| compound | space group | system | functional | remark | result | measured |
|---|---|---|---|---|---|---|
| C4 Nb1 V3 | Pm$\bar{3}$m, #221 | - | PBE | - | density 6.315 g/cm³; nearest-neighbor distance averaged over all atoms 2.129 Å; unit cell dimension a 4.259 Å; V-site bond length averaged over the 6 nearest neighbours 2.129 Å | - |
| cubic BaZrO3 | Pm-3m | +1.5% biaxial strain in the (001) plane | PBE | - | density 5.910 g/cm³; nearest-neighbor distance averaged over all atoms 2.302 Å; distance from zirconium to the closest atom in its first coordination shell 2.101 Å; first-shell Zr bond distance (max.) 2.150 Å; strain perpendicular to the (001) plane -0.780 % | unstrained BaZrO3 (cubic, Pm-3m): density 6.26 g/cm³ (theoretical (X-ray) density) |
| Hf3SnO8 | P4/mmm | - | PBE | - | density 9.835 g/cm³; nearest-neighbor distance averaged over all atoms 2.202 Å; unit cell dimension a 3.601 Å; lattice parameter c 10.18 Å; Sn-site bond length averaged over the 8 nearest neighbours 2.217 Å | - |
| NiAs-type FeO | - | - | PBE | not the ground state | density 6.005 g/cm³; nearest-neighbor distance averaged over all atoms 2.159 Å; unit cell dimension a 2.903 Å; lattice parameter c 5.444 Å; O-site bond length averaged over the 6 nearest neighbours 2.159 Å | FeO (wüstite, Fm-3m): density 5.7 g/cm³ |